Simulation summary

compound, space group, theory, remark, net magnetic moment [μB/atom]
Zn2Si5O12, "P2, No. 3", r²SCAN, -, 0.0
C16 Zr2Ni, I4/mcm, r²SCAN, -, 0.0
Ga5V4O16(PO4)·H2O, P1, HSEsol, -, 0.0
V3Te, Pm-3n, r²SCAN, -, 0.0
Ac3P2S, Immm, r2SCAN+rVV10, -, 0.0
ZnInAsTe, "R3m, No. 160", r2SCAN+rVV10, -, 0.0
PbHfO3, "P2_1/c, No. 14", r²SCAN, -, 0.0
BaPt3Al2, "P6/mmm, No. 191", r²SCAN, -, 0.0
Ti5Fe4Hg2, "I4/mmm, No. 139", r²SCAN, the magnetic order is undecided, 0.0
RbTm5S8, C2/m, r2SCAN+rVV10, 4f moments left out, 0.0
ordered NaSe0.5S0.5, "P-3m1, No. 164", r2SCAN+rVV10, -, 0.0
Sr2Bi, "P4/nmm, No. 129", r²SCAN, -, 0.0